Task: estimate the r2SCAN meta-GGA result for orthorhombic BaCaTi<sub>2</sub>O<sub>6</sub> in Amm2.
Answer: largest shear thickness coupling k2 22.3 %, largest clamped film e31f 2.85 C/m² and largest harvesting figure 34.6 GPa

Task: estimate the r2SCAN+rVV10 and r2SCAN result for tetragonal Ga<sub>2</sub>GeTe in I-42d.
Answer: largest shear thickness coupling k2 1.9 %, largest clamped film e31f 0.36 C/m² and largest harvesting figure 0.9 GPa

Task: estimate the r2SCAN meta-GGA result for tetragonal aluminum monoxycarbide in I-42d.
Answer: largest shear thickness coupling k2 0.3 %, largest clamped film e31f 0.21 C/m² and largest harvesting figure 0.44 GPa

Task: estimate the r2SCAN meta-GGA result for orthorhombic Sc<sub>4</sub>O<sub>4</sub>S<sub>3</sub> in Amm2.
Answer: largest shear thickness coupling k2 23.6 %, largest clamped film e31f 2.47 C/m² and largest harvesting figure 18.4 GPa

Q: What does r2SCAN meta-GGA give for Zn4B6O12S in I-43m?
A: The largest shear thickness coupling k2 is 0.1 %, the largest clamped film e31f is 0.07 C/m² and the largest harvesting figure is 0.1 GPa.

Task: estimate the r2SCAN meta-GGA result for monoclinic samarium calcium oxoborate in Cm.
Answer: largest shear thickness coupling k2 13.4 %, largest clamped film e31f 1.02 C/m² and largest harvesting figure 9.1 GPa

Task: estimate the r2SCAN+U and HSE06 result for rhombohedral Sr<sub>6</sub>Ni<sub>5</sub>O<sub>15</sub> in R32.
Answer: largest shear thickness coupling k2 0.3 %, largest clamped film e31f 0.24 C/m² and largest harvesting figure 0.46 GPa

Q: What does r2SCAN+rVV10 and r2SCAN give for cubic ordered Hg<sub>0.125</sub>Cd<sub>0.875</sub>Te in F-43m?
A: The largest shear thickness coupling k2 is 0.4 %, the largest clamped film e31f is 0.10 C/m² and the largest harvesting figure is 0.1 GPa.

Q: What does r2SCAN+rVV10 and r2SCAN give for InSe3 in P1?
A: The largest shear thickness coupling k2 is 6.7 %, the largest clamped film e31f is 0.36 C/m² and the largest harvesting figure is 1.4 GPa.

Q: What does r2SCAN meta-GGA give for trigonal LaAlWO<sub>6</sub> in P312?
A: The largest shear thickness coupling k2 is 1.8 %, the largest clamped film e31f is 0.93 C/m² and the largest harvesting figure is 4.1 GPa.

Task: estimate the r2SCAN meta-GGA result for tetragonal LiSiBO<sub>4</sub> in I-4.
Answer: largest shear thickness coupling k2 2.6 %, largest clamped film e31f 0.49 C/m² and largest harvesting figure 4.1 GPa

Task: estimate the r2SCAN meta-GGA result for tetragonal SrZn<sub>2</sub>WN<sub>4</sub> in I-42m.
Answer: largest shear thickness coupling k2 1.2 %, largest clamped film e31f 0.42 C/m² and largest harvesting figure 1.3 GPa